Task: estimate the harmonic transition-state theory on rev-vdW-DF2 result for the reaction Al(N(CH3)2)(acac)* → Al(N(CH3)2)* + acac* on Al-terminated θ-CuAl2(001) (acac: acetylacetonate) (remark: this method missed its lab check on barriers; DFT didn't follow the whole path).
Answer: log10 of the forward rate coefficient in s⁻¹ at 200 °C 2.7, log10 of the forward rate coefficient in s⁻¹ at 300 °C 4.5 and log10 of the forward rate coefficient in s⁻¹ at 400 °C 5.7

Task: estimate the harmonic transition-state theory on RPBE//rev-vdW-DF2 result for the reaction C2H5* → CH3CH* + H* on Al/Ir-terminated IrAl(110).
Answer: log10 of the forward rate coefficient in s⁻¹ at 200 °C 8.1, log10 of the forward rate coefficient in s⁻¹ at 300 °C 8.9, log10 of the forward rate coefficient in s⁻¹ at 400 °C 9.5 and base-10 logarithm of the per-site reverse rate constant in s⁻¹ at 300 °C and unit coverages 8.0

Task: estimate the harmonic transition-state theory on r2SCAN+rVV10//rev-vdW-DF2 result for decomposition of adsorbed Ti(HCl)(NH)Cl2 to adsorbed Ti(NH)Cl2 and adsorbed HCl on N/Ti-terminated TiN(100) (remark: the same calculation in rev-vdW-DF2 missed its lab check on barriers; freeing the products takes more than this barrier; a reactant or product has no intact minimum).
Answer: log10 of the forward rate coefficient in s⁻¹ at 200 °C 11.3, log10 of the forward rate coefficient in s⁻¹ at 300 °C 11.6 and log10 of the forward rate coefficient in s⁻¹ at 400 °C 11.8

Q: What does harmonic transition-state theory on r2SCAN+rVV10//rev-vdW-DF2 give for the Al(C2H5)2* + RuF5* → Al(C2H5)2F* + RuF4* step on the (100) surface of RuAl with Al termination (remark: the same calculation in rev-vdW-DF2 missed its lab check on barriers; a lower minimum lies just before the saddle)?
A: The log10(k_f/s⁻¹) at 200 °C, per site at unit coverages is 9.8, the log10(k_f/s⁻¹) at 300 °C, per site at unit coverages is 10.5 and the log10(k_f/s⁻¹) at 400 °C, per site at unit coverages is 11.0.

Q: What does harmonic transition-state theory on RPBE//rev-vdW-DF2 give for the reaction Mo((CH3)3CN)2* → Mo((CH3)3CN)* + (CH3)3CN* on Si-terminated hexagonal MoSi2(10-11)?
A: The log10 of the forward rate coefficient in s⁻¹ at 200 °C is 9.2, the log10 of the forward rate coefficient in s⁻¹ at 300 °C is 9.9, the log10 of the forward rate coefficient in s⁻¹ at 400 °C is 10.4 and the base-10 logarithm of the per-site reverse rate constant in s⁻¹ at 300 °C and unit coverages is 5.7.

Task: estimate the harmonic transition-state theory on optB88-vdW//rev-vdW-DF2 result for the reaction Al(N(CH3)2)(EtCp)* → Al(EtCp)* + N(CH3)2* on Al/Co-terminated CoAl(110) (remark: the same calculation in rev-vdW-DF2 missed its lab check on barriers).
Answer: log10 of the forward rate coefficient in s⁻¹ at 200 °C 5.2, log10 of the forward rate coefficient in s⁻¹ at 300 °C 6.6, log10 of the forward rate coefficient in s⁻¹ at 400 °C 7.7 and base-10 logarithm of the per-site reverse rate constant in s⁻¹ at 300 °C and unit coverages 6.8

Q: What does harmonic transition-state theory on rev-vdW-DF2 give for the reaction SiClCH3* → SiCH3* + Cl* on Si-terminated ZrSi2(021) (axes c < a < b) (remark: this method missed its lab check on barriers)?
A: The log10 of the forward rate coefficient in s⁻¹ at 200 °C is 9.5, the log10 of the forward rate coefficient in s⁻¹ at 300 °C is 10.1, the log10 of the forward rate coefficient in s⁻¹ at 400 °C is 10.5 and the base-10 logarithm of the per-site reverse rate constant in s⁻¹ at 300 °C and unit coverages is 3.4.

Q: What does harmonic transition-state theory on rev-vdW-DF2 give for the CH3NC(CH3)O* + O* → CH3C(O)NCH2* + OH* step on the (0001) surface of Ru (remark: this method missed its lab check on barriers)?
A: The log10(k_f/s⁻¹) at 200 °C, per site at unit coverages is -1.1, the log10(k_f/s⁻¹) at 300 °C, per site at unit coverages is 1.3, the log10(k_f/s⁻¹) at 400 °C, per site at unit coverages is 3.0 and the base-10 logarithm of the per-site reverse rate constant in s⁻¹ at 300 °C and unit coverages is 4.4.

Task: estimate the harmonic transition-state theory on rev-vdW-DF2 result for splitting of chemisorbed CH3C(C)CH2 into adsorbed CH3C(C)CH and a hydrogen adatom on Al-terminated Al3Ti(110) (remark: this method missed its lab check on barriers).
Answer: log10 of the forward rate coefficient in s⁻¹ at 200 °C 2.5, log10 of the forward rate coefficient in s⁻¹ at 300 °C 4.5, log10 of the forward rate coefficient in s⁻¹ at 400 °C 6.0 and base-10 logarithm of the per-site reverse rate constant in s⁻¹ at 300 °C and unit coverages 3.9

Task: estimate the harmonic transition-state theory on rev-vdW-DF2 result for CH3OH(a) → CH2OH(a) + H(a) on the (110) face of CsCl-prototype RuSi terminated by both Ru and Si (remark: this method missed its lab check on barriers).
Answer: log10 of the forward rate coefficient in s⁻¹ at 200 °C 2.2, log10 of the forward rate coefficient in s⁻¹ at 300 °C 4.0, log10 of the forward rate coefficient in s⁻¹ at 400 °C 5.3, base-10 logarithm of the per-site reverse rate constant in s⁻¹ at 300 °C and unit coverages 8.1 and log10 of the probability of reaction per surface impingement from the gas at 300 °C -7.4

Task: estimate the harmonic transition-state theory on RPBE//rev-vdW-DF2 result for MoO2F2* dissociation to MoO2F* + F* at the (111) surface of molybdenum (remark: no saddle, as the path falls straight to the products).
Answer: log10 of the forward rate coefficient in s⁻¹ at 200 °C 10.2, log10 of the forward rate coefficient in s⁻¹ at 300 °C 10.7, log10 of the forward rate coefficient in s⁻¹ at 400 °C 11.0, base-10 logarithm of the per-site reverse rate constant in s⁻¹ at 300 °C and unit coverages 5.1 and log10 of the probability of reaction per surface impingement from the gas at 300 °C 0.0

Q: What does harmonic transition-state theory on optB88-vdW//rev-vdW-DF2 give for SiF(CH3)2* dissociation to Si(CH3)2* + F* at the (111) surface of iridium (remark: the same calculation in rev-vdW-DF2 missed its lab check on barriers)?
A: The log10 of the forward rate coefficient in s⁻¹ at 200 °C is -1.2, the log10 of the forward rate coefficient in s⁻¹ at 300 °C is 1.3, the log10 of the forward rate coefficient in s⁻¹ at 400 °C is 3.0 and the base-10 logarithm of the per-site reverse rate constant in s⁻¹ at 300 °C and unit coverages is 10.2.

Q: What does harmonic transition-state theory on RPBE//rev-vdW-DF2 give for splitting of chemisorbed SiBrI2 into adsorbed SiI2 and a bromine adatom on Si-terminated Mo3Si(110)?
A: The log10 of the forward rate coefficient in s⁻¹ at 200 °C is 8.3, the log10 of the forward rate coefficient in s⁻¹ at 300 °C is 9.1, the log10 of the forward rate coefficient in s⁻¹ at 400 °C is 9.6 and the base-10 logarithm of the per-site reverse rate constant in s⁻¹ at 300 °C and unit coverages is 10.6.

Q: What does harmonic transition-state theory on rev-vdW-DF2 give for splitting of CH3N(C)CH2CN(CH)CH3* into co-products CH3N(C)CH2C* and CH3NCH* on the (111) face of nickel (remark: this method missed its lab check on barriers)?
A: The log10 of the forward rate coefficient in s⁻¹ at 200 °C is 7.6, the log10 of the forward rate coefficient in s⁻¹ at 300 °C is 8.6, the log10 of the forward rate coefficient in s⁻¹ at 400 °C is 9.3 and the base-10 logarithm of the per-site reverse rate constant in s⁻¹ at 300 °C and unit coverages is 1.6.

Task: estimate the harmonic transition-state theory on r2SCAN+rVV10//rev-vdW-DF2 result for RhO(hfac)* dissociation to RhO* + hfac* on the (211) face of rhodium (hfac: hexafluoroacetylacetonate) (remark: the same calculation in rev-vdW-DF2 missed its lab check on barriers; the barrier may be too low, as DFT didn't follow the whole path; the saddle is mainly another motion than the bond's breaking; the slab's lower magnetic state isn't used).
Answer: log10 of the forward rate coefficient in s⁻¹ at 200 °C 5.9, log10 of the forward rate coefficient in s⁻¹ at 300 °C 7.2, log10 of the forward rate coefficient in s⁻¹ at 400 °C 8.2 and base-10 logarithm of the per-site reverse rate constant in s⁻¹ at 300 °C and unit coverages 5.8

Task: estimate the harmonic transition-state theory on rev-vdW-DF2 result for SiBr2I* → SiBrI* + Br* on Si-terminated HfSi(210) (b < c < a) (remark: this method missed its lab check on barriers).
Answer: log10 of the forward rate coefficient in s⁻¹ at 200 °C 11.8, log10 of the forward rate coefficient in s⁻¹ at 300 °C 12.0, log10 of the forward rate coefficient in s⁻¹ at 400 °C 12.1 and base-10 logarithm of the per-site reverse rate constant in s⁻¹ at 300 °C and unit coverages 7.8